Sc,W-codoped polar orthorhombic HfO2 (Pca2₁) with 12.5% Sc and 6.25% W on the cation sites, zero pressure, single Hf26Sc4W2O64 SQS realization, uniform (no nucleation or domain walls) switching through the tetragonal phase; r2SCAN+rVV10 (remark: not checked against measurements; the tetragonal structure is distorted); ΔEsw (switching barrier): 51.9 meV per formula unit; energy difference between the reversed and initial states at fixed dopant positions: 0.4 meV per formula unit; Ps = ΔP/2 along the c axis: 51.5 μC/cm2
polar Pca2₁ Hf0.5Zr0.5O2 containing Er on 6.25% of cation sites together with compensating O-site vacancies on 1.56% of O sites, Hf15Zr15Er2O63 SQS (one configuration), (111) film strained biaxially by 0%, collective polarization reversal, anions crossing the cation planes, Pbcm-mediated; r2SCAN (remark: not checked against measurements); ΔEsw (switching barrier): 160.2 meV per formula unit; energy difference between the reversed and initial states at fixed dopant positions: 3.5 meV per formula unit; Ps = ΔP/2 along the c axis: 67.6 μC/cm2
polar orthorhombic (space group No. 29) Hf0.5Zr0.5O2 with Mg on 3.12% of cation sites, compensating V_O on 1.56% and uncompensated V_O on 1.56% of O sites, σ = 0, Zr16Hf15MgO62 SQS (one configuration), homogeneous P reversal through Pbcm, O anions traversing the metal planes; HSE06 on r2SCAN+rVV10 geometries (remark: not checked against measurements); ΔEsw (switching barrier): 170.1 meV per formula unit
polar orthorhombic HfO2 (space group Pca2_1) with 3.12% of the cations replaced by Al and 1.56% of the anions replaced by H, no applied stress, one quasirandom Hf31AlO63H supercell, lowest-energy route found for polarity inversion of 32 f.u., path unconstrained; LDA (remark: not checked against measurements); ΔEsw (switching barrier): 62.7 meV per formula unit
polar Pca2₁ HfO2 containing Er on 6.25% of cation sites together with compensating O-site vacancies on 1.56% of O sites, film orientation (111), biaxial strain -2%, one Hf30Er2O63 SQS, switching path: uniform, via tetragonal; PBEsol (remark: not checked against measurements); ΔEsw (switching barrier): 51.5 meV per formula unit; energy difference between the reversed and initial states at fixed dopant positions: 16.4 meV per formula unit; Ps = ΔP/2 along the c axis: 52.8 μC/cm2
polar orthorhombic (Pca21) Hf0.5Zr0.5O2 with S on 1.56% of the anion sites, stress-free, one quasi-random Hf16Zr16O63S cell, uniform polarization reversal through the tetragonal structure; r2SCAN+rVV10 (remark: not checked against measurements); ΔEsw (switching barrier): 73.1 meV per formula unit; energy difference between the reversed and initial states at fixed dopant positions: 1.8 meV per formula unit; Ps = ΔP/2 along the c axis: 55.9 μC/cm2
Sc,V-codoped polar orthorhombic HfO2 (Pca2₁) with 6.25% Sc and 6.25% V on the cation sites, no applied stress, one quasirandom Hf28Sc2V2O64 supercell, lowest-energy route found for polarity inversion of 32 f.u., path unconstrained; LDA (remark: not checked against measurements); ΔEsw (switching barrier): 35.4 meV per formula unit
polar Pca2₁ HfO2 containing Lu on 6.25% of cation sites together with compensating O-site vacancies on 1.56% of O sites, (111) film, in-plane biaxial strain -2%, a single quasi-random Hf30Lu2O63 configuration, best (lowest) unconstrained path found for reversing P in 32 f.u.; LDA (remark: not checked against measurements); ΔEsw (switching barrier): 39.0 meV per formula unit